## Fe2 Pd2 Pt3 [C2/m, #12]
MACE-MPA-0 (machine-learned potential) results
shear modulus (Hill average): 71.50 GPa
Young's modulus (Hill average): 192.4 GPa
Poisson's ratio (Hill average): 0.345
longitudinal speed of sound in a polycrystal: 4.547 km/s
transverse speed of sound in a polycrystal: 2.209 km/s
elastic Debye temperature: 301.5 K